Simulation summary

Mg3MnO4 (Pmmm) by r2SCAN => modulus of rigidity (Hill average) 110.1 GPa, modulus of elasticity (Hill average) 270.3 GPa, largest on-site spin moment 4.292 μB, Poisson's ratio νH in the Hill approximation 0.228, longitudinal sound velocity vl (polycrystalline) 8.726 km/s, transverse sound velocity vt of the polycrystalline aggregate 5.180 km/s
TaWMo4CuIr (Pmm2) by MACE-MPA-0 (machine-learned potential) => modulus of rigidity (Hill average) 87.44 GPa, modulus of elasticity (Hill average) 236.8 GPa, Poisson's ratio νH in the Hill approximation 0.354, longitudinal sound velocity vl (polycrystalline) 5.361 km/s, transverse sound velocity vt of the polycrystalline aggregate 2.549 km/s, Debye temperature from elastic constants 342.4 K
Sc5Ag4Si (P4/mmm) by PET-OMat-S (machine-learned potential) => modulus of rigidity (Hill average) 13.35 GPa, modulus of elasticity (Hill average) 37.95 GPa, C11 83.56 GPa, C12 81.40 GPa, C13 74.04 GPa, C33 94.72 GPa
CoCu2Al4 (R-3m) by SevenNet-0 (machine-learned potential) => modulus of rigidity (Hill average) 37.15 GPa, modulus of elasticity (Hill average) 101.0 GPa, C11 151.8 GPa, C12 91.72 GPa, C13 95.76 GPa, C33 232.7 GPa
CaAl2As2 (R-3m) by PET-OMat-S (machine-learned potential) => modulus of rigidity (Hill average) 39.73 GPa, modulus of elasticity (Hill average) 96.76 GPa, C11 120.0 GPa, C12 25.45 GPa, C13 30.11 GPa, C33 103.4 GPa
tetradymite-type Bi2SeTe2 (R-3m) by optB88-vdW => modulus of rigidity (Hill average) 18.06 GPa, modulus of elasticity (Hill average) 45.21 GPa, C11 71.19 GPa, C12 18.69 GPa, C13 19.32 GPa
Cs2CdSnTeSe3 (Cm) by MACE-MPA-0 (machine-learned potential) => modulus of rigidity (Hill average) 6.23 GPa, modulus of elasticity (Hill average) 16.30 GPa, Poisson's ratio νH in the Hill approximation 0.308, longitudinal sound velocity vl (polycrystalline) 2.186 km/s, transverse sound velocity vt of the polycrystalline aggregate 1.150 km/s, Debye temperature from elastic constants 113.9 K
CsY2TlTe4 (P-6m2) by SG4 => modulus of rigidity (Hill average) 18.09 GPa, modulus of elasticity (Hill average) 45.61 GPa, C11 49.84 GPa, C12 19.73 GPa, C13 22.04 GPa
Y2ScGaN4 (Pmmm) by PET-MAD-S 1.6 (machine-learned potential) => modulus of rigidity (Hill average) 112.4 GPa, modulus of elasticity (Hill average) 276.0 GPa, Poisson's ratio νH in the Hill approximation 0.228, longitudinal sound velocity vl (polycrystalline) 7.516 km/s, transverse sound velocity vt of the polycrystalline aggregate 4.463 km/s, Debye temperature from elastic constants 628.7 K
CsNa2As (R-3m) by PBEsol => modulus of rigidity (Hill average) 9.49 GPa, modulus of elasticity (Hill average) 22.85 GPa, C11 46.64 GPa, C12 11.24 GPa, C13 1.63 GPa, C33 14.68 GPa
Zn2TaN3 (C2/m) by SevenNet-0 (machine-learned potential) => modulus of rigidity (Hill average) 52.25 GPa, modulus of elasticity (Hill average) 143.7 GPa, Poisson's ratio νH in the Hill approximation 0.375, longitudinal sound velocity vl (polycrystalline) 5.287 km/s, transverse sound velocity vt of the polycrystalline aggregate 2.365 km/s, Debye temperature from elastic constants 363.0 K
TiWCo3 (Cc) by PET-OMat-S (machine-learned potential) => modulus of rigidity (Hill average) 60.12 GPa, modulus of elasticity (Hill average) 165.1 GPa, Poisson's ratio νH in the Hill approximation 0.373, longitudinal sound velocity vl (polycrystalline) 5.269 km/s, transverse sound velocity vt of the polycrystalline aggregate 2.371 km/s, Debye temperature from elastic constants 341.4 K
Ta4SnC2S (P-6m2) by PET-MAD-S 1.6 (machine-learned potential) => modulus of rigidity (Hill average) 74.24 GPa, modulus of elasticity (Hill average) 194.6 GPa, C11 253.7 GPa, C12 94.90 GPa, C13 148.5 GPa, C33 266.2 GPa
Zr3N (P6322) by PBEsol => modulus of rigidity (Hill average) 63.22 GPa, modulus of elasticity (Hill average) 165.3 GPa, C11 224.4 GPa, C12 112.0 GPa, C13 91.13 GPa, C33 247.6 GPa
ordered FeCoSi0.25Ge0.75 (Cc) by PET-OMat-S (machine-learned potential) => modulus of rigidity (Hill average) 56.85 GPa, modulus of elasticity (Hill average) 152.0 GPa, maximum zone-centre phonon frequency ω_max of the modelled cell 360.5 1/cm, configurational energy (Pm ordering taken as zero) -1.338 meV per atom, Poisson's ratio νH in the Hill approximation 0.337, longitudinal sound velocity vl (polycrystalline) 5.258 km/s
Ga3B5N7P (P3m1) by SevenNet-0 (machine-learned potential) => modulus of rigidity (Hill average) 78.57 GPa, modulus of elasticity (Hill average) 208.2 GPa, C11 299.8 GPa, C12 154.6 GPa, C13 120.2 GPa, C33 400.6 GPa